{"compound": "C30H16N9", "space_group": "P-1", "method": "HSE06+D3(BJ)", "theoretical bandgap energy [eV]": 0.47}